{"formula": "Ba3NiSb2O9", "sg": "P-3m1", "xc": "r2SCAN+U", "formation energy [eV/atom]": -2.34}